Computed values

InGaScAsS3 (No. 8) / DFT-PBEsol / hole eff. mass (directional harmonic avg.) 0.460 m0 / Voigt–Reuss–Hill shear modulus 7.59 GPa / Hill-averaged Young's modulus 20.73 GPa / highest phonon frequency at q = 0 for the cell used in the calculation 405.3 cm-1 / mixing energy relative to Ga2ScAsS3 and In2ScAsS3 in the Cm structure 15.76 meV/atom / νH 0.365
Cd3Be2S4Te (No. 160) / DFT-r2SCAN / hole eff. mass (directional harmonic avg.) 0.398 m0
NaIrS2 (No. 156) / TASK / hole eff. mass (directional harmonic avg.) 1.004 m0
LiH2I (No. 59) / PBEsol+D3(BJ) (remark: doubtful) / hole eff. mass (directional harmonic avg.) 0.724 m0
Li2SrGeSe2S2 (No. 42) / DFT-r2SCAN / hole eff. mass (directional harmonic avg.) 0.768 m0
Al3Tl2P3S3 (No. 6) / DFT-PBEsol (remark: doubtful) / hole eff. mass (directional harmonic avg.) 1.220 m0
ordered Cs0.25Rb0.25Li0.5I (No. 44) / DFT-PBEsol (remark: doubtful) / hole eff. mass (directional harmonic avg.) 0.865 m0
Cs2SnS2O8 (No. 166) / mBJ / hole eff. mass (directional harmonic avg.) 2.250 m0
PtSiO3 (No. 12) / rSCAN (remark: doubtful) / hole eff. mass (directional harmonic avg.) 2.804 m0
ordered Sr0.5Ca0.5ZrO3 (No. 44) / HSE03+SOC (remark: doubtful) / hole eff. mass (directional harmonic avg.) 2.024 m0
ordered AgIn0.5Al0.5SSe (No. 5) / MVS (remark: doubtful) / hole eff. mass (directional harmonic avg.) 0.854 m0
ordered BeGe0.5Si0.5P2 (No. 82) / SG4 / hole eff. mass (directional harmonic avg.) 0.267 m0
ordered Cd0.25Hg0.5Zn0.25Te0.75S0.25 (No. 8) / DFT-r2SCAN (remark: doubtful: the gap is so narrow that the bands may be inverted) / hole eff. mass (directional harmonic avg.) 0.092 m0
ZrRuTe (No. 216) / N12 / hole eff. mass (directional harmonic avg.) 0.725 m0 / Voigt–Reuss–Hill shear modulus 72.42 GPa / Hill-averaged Young's modulus 188.2 GPa / c11 256.8 GPa / c12 106.3 GPa
ordered Sn0.5Ge0.5S0.25Se0.75 (No. 6) / DFT-r2SCAN / hole eff. mass (directional harmonic avg.) 0.435 m0
MgPb2SSe2 (Cmc21) / SCAN (remark: doubtful) / hole eff. mass (directional harmonic avg.) 0.307 m0
HgAsOSe (C2) / DFT (LDA) / hole eff. mass (directional harmonic avg.) 0.715 m0
ordered Hg0.2Zn0.8S0.2Se0.8 (No. 119) / DFT (LDA) / hole eff. mass (directional harmonic avg.) 0.142 m0
MgTiO3 (No. 36) / DFT-PBEsol / hole eff. mass (directional harmonic avg.) 1.637 m0 / Voigt–Reuss–Hill shear modulus 98.96 GPa / Hill-averaged Young's modulus 247.5 GPa / νH 0.251 / aggregate compressional wave velocity VP 8.748 km/s; vs lab value: MgTiO3 (ilmenite structure, R-3): longitudinal speed of sound = 8.38 km/s (polycrystal)
BaSn2S3 (No. 164) / TM / hole eff. mass (directional harmonic avg.) 0.399 m0
CdInGaSnAs4 (No. 82) / DFT-HSE06 / hole eff. mass (directional harmonic avg.) 0.092 m0 / mixing energy relative to CdIn2SnAs4 and CdGa2SnAs4 in the I-42m structure -2.285 meV/atom
AlGaTe3 (No. 9) / DFT-PBEsol / hole eff. mass (directional harmonic avg.) 0.601 m0 / Voigt–Reuss–Hill shear modulus 17.02 GPa / Hill-averaged Young's modulus 42.15 GPa / highest phonon frequency at q = 0 for the cell used in the calculation 331.4 cm-1 / mixing energy relative to Al2Te3 and Ga2Te3 in the Imm2 structure 1.832 meV/atom / νH 0.238
AgInI4 (No. 82) / DFT-r2SCAN / hole eff. mass (directional harmonic avg.) 0.950 m0
ordered Ba0.2Sr0.8O (No. 12) / DFT (LDA) (remark: doubtful) / hole eff. mass (directional harmonic avg.) 1.251 m0